GFN1-xTB (tight binding) run on Ga5P4As (I-4) finished: shear modulus (Hill average) = 36.91 GPa, Young's modulus (Hill average) = 93.50 GPa, elastic constant C11 = 108.7 GPa, elastic constant C12 = 42.01 GPa, elastic constant C13 = 49.43 GPa, elastic constant C33 = 101.2 GPa